Simulation summary

At the DFT-r2SCAN level, MoCoPt2 (C2/m) (remark: the magnetic order is undecided) shows a net moment of 0.5 μB/atom. According to DFT-r2SCAN, Fe2Co4AlGe (R-3m) has a net moment of 1.4 μB/atom. According to r2SCAN+rVV10, Sn3S5 (P21/m) has a net moment of 0.0 μB/atom. At the DFT-HSE06 level, platinous sulfide (I4/mmm) shows a net moment of 0.0 μB/atom. At the DFT-r2SCAN level, IrAl2O5 (C2/c) (remark: the magnetic order is undecided) shows a net moment of 0.0 μB/atom. According to DFT-r2SCAN, Ni4Mn3Mg (P4/mmm) has a net moment of 1.8 μB/atom. According to r2SCAN+rVV10, HfSbPS6 (P6322) has a net moment of 0.0 μB/atom. At the r2SCAN+rVV10 level, Sr2As3O9I (P-3) shows a net moment of 0.0 μB/atom. At the DFT-r2SCAN level, MoCu3O3 (Pmm2) shows a net moment of 0.0 μB/atom. At the r2SCAN+D4 level, GeSb4Se4 (P3m1) shows a net moment of 0.0 μB/atom. At the DFT-r2SCAN level, In6Rb2Cs (I4/mmm) shows a net moment of 0.0 μB/atom. According to r2SCAN+U, FeNiCs2O4 (P2221) has a net moment of 0.0 μB/atom. According to DFT-r2SCAN, Ru4Ca4Ba8Sb13 (P-1) has a net moment of 0.0 μB/atom. According to r2SCAN+rVV10, In4Zn2HgSe9 (C2) has a net moment of 0.0 μB/atom. According to DFT-r2SCAN, VRu2B (P21/m) has a net moment of 0.0 μB/atom. At the DFT-r2SCAN level, TiMo2Fe (F-43m) shows a net moment of 0.0 μB/atom.